First-principles data

[r2SCAN+SOC] HfAu2Al(10-10) in #194, film 7.6 angstroms in thickness: work function = 4.37 eV
[r2SCAN+SOC] SrZn2In(11-20) in #160, film 8.8 angstroms in thickness: work function = 3.55 eV
[r2SCAN meta-GGA] FeAuZn in P4/nmm, (001) surface, 9.5 Å film: work function = 4.58 eV
[r2SCAN meta-GGA] Sc5Co(110) in #12, film 12.4 angstroms in thickness: work function = 2.88 eV